First-principles data

[HISS] monoclinic HfO2 in P21/c, interstitial B, net spin 1 μB at charge +2 and 0 μB at charge +1, in a metastable form at charge +1 (remark: one charge is never the lowest (negative U); such values missed their lab check): ΔE_rel at q = +2, initial geometry q = +1 = 1.67 eV, Huang–Rhys factor for lattice relaxation after the charge-state change +1 → +2, evaluated in charge state +2 = 46, effective mode energy in charge state +2, one-dimensional +2/+1 configuration coordinate = 32 meV, ΔE_rel at q = +1, initial geometry q = +2 = 1.55 eV, Huang–Rhys factor for lattice relaxation after the charge-state change +2 → +1, evaluated in charge state +1 = 39, effective mode energy in charge state +1, one-dimensional +2/+1 configuration coordinate = 35 meV